Q: What does HSE06 give for Si(O) in hafnium oxide (HfO2) in Pca2_1, #29 (4a site, nearest neighbours 3 Hf + 1 O, d_avg = 2.21 Å)?
A: The nearest-neighbour Si–Hf distance, charge state -2 is 2.40 Å and the Si off-site displacement, q = -2 is 0.78 Å.